Computed values

| formula | symmetry | system | method | remark | valence band maximum below the vacuum level [eV] |
|---|---|---|---|---|---|
| YFBr2 | Immm | sheet, 3 layers | r²SCAN | - | 7.79 |
| Rb2Se5(010) surface | #12 | 8.5 Å slab | HSE12 | - | 4.72 |
| AgCdAlTe3(010) surface | #8 | 8.9 Å slab | r²SCAN | - | 5.51 |
| ordered Mg0.25Zn0.75O(110) surface | #63 | 11.0 Å slab | HSE | - | 6.35 |
| In2HfCl2Br4 | C2/m | (001) surface, 17.9 Å film | vdW-DF-cx | - | 6.54 |
| PbSn2Te3(010) surface | #71 | 15.9 Å slab | HISS+SOC | - | 4.43 |
| Mg2AgInS4 | Cm | (010) surface, 4.1 Å film | AM05 | - | 5.82 |
| CaMnF6(100) surface | #12 | 7.8 Å slab | HSEsol | - | 10.79 |
| SbSeCl | #156 | nanosheet, 2-layer-thick film | HSE12 | doubtful | 5.50 |
| Ba2NH(11-20) surface | #164 | 3.9 Å slab | HSE | - | 2.07 |
| AgP2VS6 | - | Mg_P defect in a sheet, 1 in every 4 substituted | HSE | not the ground state; doubtful | 6.38 |
| Tl2MnSnTe4(100) surface | #121 | 12.6 Å slab | GGA-PBEsol | not the ground state | 4.98 |